First-principles data

Y3Sr4F17 in P1
functional: r²SCAN
volume: 13 Å³ per atom